{"formula": "CO adsorbed on Co/Si-terminated CoSi(100) precovered with 3.8 CO per nm²", "case": "cell cross-section 1.56 nm^2", "xc": "r2SCAN+rVV10//rev-vdW-DF2", "remark": "the same calculation in rev-vdW-DF2 missed its lab check on clean surfaces; the slab's lower magnetic state isn't used", "adsorption energy ΔE_ads (exothermic negative) [eV]": -2.26}
{"formula": "amorphous Si3N4 (4.3 NH2/nm², 4.3 NH/nm²) after the reaction Mo(cht)(CO)3 → Mo(cht)(CO)2* + CO", "case": "reaction Mo(cht)(CO)2* + H2 → MoH(CO)2(cht·H)*, lateral cell area 1.16 nm², under 10 Pa of gas", "xc": "transition-state theory on ωB97M-V//r2SCAN+rVV10", "remark": "not checked against measurements; a lower path may exist; its edge-sharing tetrahedra may be unusually reactive; one patch of a glass that a learned potential made; the product can fall back, so it assumes a further step that takes 1 s; the slab has a lower form", "log10 of the site-normalized net reaction rate in s⁻¹ at 150 °C, with competing channels neglected": -15.0, "log10 of the site-normalized net reaction rate in s⁻¹ at 250 °C, with competing channels neglected": -14.2, "log10 of the site-normalized net reaction rate in s⁻¹ at 350 °C, with competing channels neglected": -13.7, "log10 of the site-normalized net reaction rate in s⁻¹ at 450 °C, with competing channels neglected": -13.3}
{"formula": "Hf0.5Zr0.5O2, tetragonal, S.G. P42/nmc", "case": "coherent with the (001) plane of the polar phase at -2% biaxial strain, in its own most stable orientation, one SQS supercell (Hf16Zr16O64)", "xc": "r2SCAN+rVV10", "mean net Bader charge of Hf [e]": 2.74, "mean net Bader charge of Zr [e]": 2.69, "mean net Bader charge of O [e]": -1.36}
{"formula": "reaction CoH(tmeda)Cl* → Co(tmeda)Cl* + H* on Al/Co-terminated CoAl(110)", "case": "tmeda: tetramethylethylenediamine", "xc": "harmonic transition-state theory on rev-vdW-DF2", "remark": "this method missed its lab check on barriers", "log10 of the reverse reaction rate per site in s⁻¹ at unit coverages and 300 °C": 10.4}
{"formula": "free-standing monolayer 1H-MoS2 at 4% biaxial tension with two S vacancies, one in each face and as close as possible, plus one adsorbed Rh atom", "case": "at the preferred binding site", "xc": "r2SCAN+rVV10", "distance of the atom from the monolayer mid-plane [Å]": 0.74, "net atomic charge of Rh from Bader analysis [e]": -0.57, "atomic moment of rhodium by Hirshfeld analysis [μ_B]": 0.07, "total magnetisation [μ_B]": 1, "r_min(Rh–Mo) [Å]": 2.36}
{"formula": "layered hexagonal (held flat) GaN with Ca on 16.7% of the cation sites and Ta on 8.33% of the cation sites", "case": "stress-free, one quasi-random Ga36Ca8Ta4N48 cell", "xc": "DFT (LDA)", "remark": "not checked against measurements", "relative energy (wurtzite phase = 0) [meV per formula unit]": 299.0}
{"formula": "3C-silicon carbide", "case": "germanium at the carbon position (GeC), 300 K, defect conc. 1E20/cm3, q = +2, 2 unpaired e⁻, relaxation-time approx., excl. free-carrier scattering", "xc": "HSE06 (partly with r2SCAN force constants) + T-matrix and Boltzmann transport", "remark": "the same calculation in r2SCAN missed its lab check on dopants that give free carriers; the defect's scattering is probably a little low; leaves out scattering by the defect's spin or reorientation; may not be converged in the phonon mesh; rough, as its electronic state depends on the k-points", "phonon frequency at 50% cumulative lattice thermal conductivity [THz]": 1.9, "Λ_ph at 50% cumulative κ_ph [nm]": 3100}
{"formula": "HF + Si(OH)3(NH2) reaction yielding NH3 + SiF(OH)3 in water", "case": "un-ionized molecules at 1 M in pure water, without explicit solvation", "xc": "LC-ωPBE-D3(BJ)/SMD//B3LYP-D4", "remark": "checked against only a few measurements; the continuum hydrates HF too weakly", "ΔG_rxn at 25 °C [kJ mol⁻¹]": -74.2}
{"formula": "gas-phase reaction BH2N(C(CH3)(NCH3))(CH3) → BH2N(C(CH3)(N))(CH3) + CH3", "xc": "ωB97M(2)//PBE0-D3(BJ)", "remark": "not checked against measurements", "ΔH_rxn at 298 K [kJ mol⁻¹]": 319.0}
{"formula": "nitrogen-on-oxygen substitutional defect in InGaZnO4 (amorphous)", "case": "O site coordinated by one Ga (1.85 Å), one Zn (2.05 Å) and two In (2.16, 2.55 Å) in the pristine host", "xc": "hybrid DFT (HSE06)", "remark": "a learned potential made the glass; not checked against measurements, and a related check on crystals missed; one site in one model", "O vacancy filling energy relative to ½N2 (q = 0 empty, q = -1 filled, E_F at the CBM, negative if exothermic) [eV]": 0.01, "O vacancy filling energy relative to ½N2 (q = +2 empty, q = -1 filled, E_F at the CBM, negative if exothermic) [eV]": 0.03}
{"formula": "elementary step Ti(HCl)NCl* → TiNCl* + HCl* on TiN(100) with mixed N/Ti termination", "xc": "r2SCAN+rVV10//rev-vdW-DF2", "remark": "the same calculation in rev-vdW-DF2 missed its lab check; freeing the products takes more than this barrier; a reactant or product has no intact minimum; the top lies below the separated reactants or products", "energy barrier for the surface reaction from the adsorbed initial state [eV]": -0.01}
{"formula": "non-crystalline In–Ga–Zn oxide with [In]:[Ga]:[Zn] = 2:1:2", "case": "O atom (bonded to 3 In and 1 Ga; 2.86 Å from the defect) at interstitial H (charge +1; as a hydroxyl; nearest metals Ga at 2.3 Å, Ga at 2.3 Å, Zn at 2.7 Å, In at 2.8 Å and Zn at 3.0 Å)", "xc": "DFT (r2SCAN)", "remark": "such values missed their lab check; a learned potential made the glass", "C_Q (e²qQ/h) of ¹⁷O [MHz]": -2.38, "quadrupolar asymmetry parameter η_Q": 0.77}
{"formula": "Ge (Fd-3m) with In on 0.781% of the Ge sites (3.4×10²⁰ cm⁻³)", "case": "periodic array of neutral dopants, at the undoped r2SCAN lattice, no spin-orbit coupling, conduction band edge taken at L", "xc": "DFT (r2SCAN)", "remark": "the same calculation in HSE06 missed its lab check", "Burstein–Moss shift ΔE_BM (undoped host, rigid bands, same hole concentration) [eV]": 0.421, "optical effective mass of the undoped host at the same hole concentration in the rigid-band approximation [m0]": 0.267, "unscreened intraband plasma energy ħω_p of the dopant-free host with the Fermi level rigidly shifted to the same hole density [eV]": 1.33}
{"formula": "hydrogen adatom layer on the silicon-terminated Mo5Si3(110) surface", "case": "cell cross-section 1.01 nm^2", "xc": "harmonic free energies on optB88-vdW//rev-vdW-DF2", "remark": "not checked against measurements; rough, and ignores reactions", "thermodynamic equilibrium coverage (T = 200 °C, p = 10 Pa H2) [per nm²]": 1.0, "thermodynamic equilibrium coverage (T = 300 °C, p = 10 Pa H2) [per nm²]": 0.0, "thermodynamic equilibrium coverage (T = 400 °C, p = 10 Pa H2) [per nm²]": 0.0}
{"formula": "SiO2/4H-SiC(11-20) system with nitrogen incorporation", "case": "C atom (bonded to 3 Si at 1.78 to 1.79 Å; 0.0 Å from the defect's centre; 0.7 Å into the 4H-SiC from the interface) at a C dangling bond (backed by three Si) (charge -1; 0.7 Å into the 4H-SiC from the interface) in a stack", "xc": "PBEsol ΔSCF on HSE06 geometries", "remark": "atoms' shifts narrowly missed their lab check; one small model of the interface", "XPS binding-energy shift of C 1s from the same atom's defect-free value [eV]": -2.28, "ΔE_B^initial(C 1s) vs. the same atom without the defect [eV]": -1.85, "contribution of final-state screening to the carbon 1s XPS shift compared with the same atom without the defect [eV]": -0.43}
{"formula": "isolated neutral Fe–Br diatomic system", "case": "interaction energy as a fraction of the bare internuclear repulsion, lowest state identified", "xc": "scalar-relativistic r2SCAN", "remark": "not checked against measurements", "screening function at r = 0.25 Å": 0.180, "screening function at r = 0.3 Å": 0.142, "screening function at r = 0.35 Å": 0.112, "screening function at r = 0.4 Å": 0.0868, "screening function at r = 0.45 Å": 0.0688, "screening function at r = 0.5 Å": 0.0557}
{"formula": "pristine m-HfO2(001)", "case": "ordered monolayer of the phosphonic acid C8H19O3P (R-PO(OH)2 → RPO3H* + H*, R = octyl, H* on a surface anion)", "xc": "BEEF-vdW on rev-vdW-DF2 geometries", "remark": "not checked against measurements; a small difference, which magnifies errors; at one density or more, protons moved, so the layer isn't quite the equation's product; at one density or more, includes a rearrangement of the surface", "energy change per molecule added on taking the packing density from 2.53 to 3.79 per nm² (negative if energy is released) [eV]": -2.5}
{"formula": "isolated neutral Cr–Pd diatomic system", "case": "state: lowest found, energy reference: free atoms", "xc": "scalar-relativistic CCSD(T)", "remark": "not checked against measurements", "E_int at R = 1.3 Å [eV]": 26.74, "E_int at R = 1.4 Å [eV]": 16.46, "E_int at R = 2 Å [eV]": -0.879, "E_int at R = 2.2 Å [eV]": -1.311}
{"formula": "polar orthorhombic (Pca21) Hf0.5Zr0.5O2 with Ba on 3.12% of the cation sites and compensating vacancies on 1.56% of the O sites", "case": "(001) film at +2% biaxial strain, one quasi-random Zr16Hf15BaO63 cell", "xc": "r2SCAN+rVV10", "O effective coordination number": 3.3, "average length of bonds to O [Å]": 2.147}
{"formula": "the gas-phase dissociative ionization e⁻ + CCl2I2 → CCl2I + I⁺ + 2 e⁻", "xc": "B2GP-PLYP-D3(BJ)//ωB97X-D3(BJ)", "remark": "this method's mean absolute error is over its lab check's limit", "0 K thermochemical threshold energy [eV]": 11.89}
{"formula": "gaseous RuH2Cl2", "case": "name: dichlorodihydridoruthenium", "xc": "ωB97M-V//ωB97X-D3(BJ)", "spin multiplicity of the ground state": 3}
{"formula": "AlYZn", "sg": "P63/mmc, No. 194", "case": "after r2SCAN structural relaxation", "xc": "r2SCAN + Boltzmann transport with a constant relaxation time", "remark": "this method missed its lab check on Hall coefficients for a constant mean free path", "ordinary Hall effect (OHE) coefficient in a weak a-axis magnetic field at 295 K (negative for electrons) [×10⁻¹⁰ m³/C]": 0.997, "ordinary Hall coefficient R_0 in the low-field limit (T = 295 K, H ∥ c, negative for electrons) [×10⁻¹⁰ m³/C]": 3.08, "orientationally averaged weak-field ordinary Hall coefficient at 295 K [×10⁻¹⁰ m³/C]": 1.69}
{"formula": "zinc oxide (ZnO)", "case": "oxygen monovacancy (VO), +1 charge state, S = 1/2, near-C3v symmetry", "xc": "hybrid DFT (HSE06)", "remark": "this charge is never the stable one", "summed spin population Σρ(O) [electrons]": 0.34, "summed spin population Σρ(Zn) [electrons]": 0.66}
{"formula": "a-SiO2 functionalized with OH at 4.1 groups/nm²", "case": "adsorbed product of the step O-SiH(NMe2)2* + H2O → O-SiH(NMe2)(OH)* + HNMe2 (earlier: SiH(NMe2)3 binds at O-H and loses NMe2 as HNMe2), θ = 0.69 nm⁻²", "xc": "r2SCAN on r2SCAN+rVV10 geometries", "remark": "one small patch, and a learned potential made the glass; the surface is metastable, as it has a lower form; the product may have lower forms", "ΔE_vac relative to the adsorbate-free surface [eV]": -0.31}
{"formula": "gas-phase reaction Y(acac)3 + H2O → Y(OH)(acac)2 + Hacac", "case": "acac: acetylacetonato", "xc": "ωB97M(2)//PBE0-D3(BJ)", "remark": "not checked against measurements", "heat of reaction at 298 K (ΔH, negative if exothermic) [kJ mol⁻¹]": 94.1}
{"formula": "gas-phase reaction BiH2(NEtMe) → BiH2(NHMe) + C2H4", "xc": "transition-state theory on r2SCAN-D4//PBE0-D3(BJ)", "remark": "not checked against measurements", "lg(k∞/s⁻¹) at T = 200 °C": -11.9, "lg(k∞/s⁻¹) at T = 300 °C": -7.5, "lg(k∞/s⁻¹) at T = 400 °C": -4.4}
{"formula": "Al occupying Ru sites at the coincidence-lattice interface of RuAl(110) against Si-terminated SiC(111) of the 3C polytype", "case": "antisite areal density 1/1.64 nm⁻², 13:20 coincidence-site supercell, twisted by 16.1°, with 0.8% and -1.3% strain on SiC", "xc": "RPBE", "remark": "the same calculation in r2SCAN missed its lab check; an idealized interface, with no sites tried inside the SiC; includes a transfer of charge that parted faces wouldn't have", "Rice–Wang ΔW per antisite atom segregated to the SiC fracture surface (negative if embrittling) [eV]": 0.20}
{"formula": "wz-AlN with a cation-site La concentration of 16.7%", "case": "(0001) film, -2% epitaxial strain, one Al40La8N48 SQS supercell", "xc": "DFT (r2SCAN)", "remark": "the same calculation in r2SCAN+rVV10 missed its lab check", "electromechanical coupling coefficient k_t² [%]": 1.7}
{"formula": "AlN(10-10) surface with every topmost Al capped by one OH and every topmost N by one H", "case": "Cl atom (in Cl3Si; bonded to Si; one of 3 alike) of reacted SiCl4 (split into Cl3Si (on O) and Cl (with no bond to the surface)), θ = 1.08 nm⁻²", "xc": "HSE06 ΔSCF on r2SCAN+rVV10 geometries", "remark": "its lab check passed, but had no case like this; the surface is metastable, as it has a lower form; other products may be lower", "BE(Cl 2p3/2) relative to E_vac of the surface prior to adsorption (single-line experimental calibration) [eV]": 204.52}
{"formula": "zinc blende Al0.75Sc0.25N doped with 12.5% Y on the cation sites", "case": "σ = 0, single SQS configuration, Al30Sc12Y6N48", "xc": "DFT (r2SCAN)", "remark": "not checked against measurements", "relative energy (wurtzite phase = 0) [meV per formula unit]": 121.7}
{"formula": "subsurface interstitial N under the Si-terminated MnP-type RhSi(011) surface", "case": "axes b < a < c, 1.3 N atoms/nm², most stable site up to 2.15 Å deep", "xc": "RPBE on rescaled rev-vdW-DF2 geometries", "remark": "the same calculation in rev-vdW-DF2 missed its lab check on pure metals", "N absorption energy E_abs referenced to gas-phase NH3 − 3/2 H2 (negative values are exothermic) [eV]": 3.00, "E_rel with respect to N_ads [eV]": 1.14}
{"formula": "a shorted capacitor of wurtzite GaN (0001) between C-ended TiC(111) electrodes", "case": "8 cation planes thick, rock-salt TiC strained to fit the film, single domain, at the interface that the polarization points away from", "xc": "r2SCAN+rVV10", "remark": "not checked against measurements; an interface reacted", "density of atomic contacts across the interface between film-side N and electrode-side Ti [per nm²]": 34.2, "length of the shortest contact between nitrogen in the film and titanium in the electrode [Å]": 2.22, "avg. contact length, film N to electrode Ti [Å]": 2.23}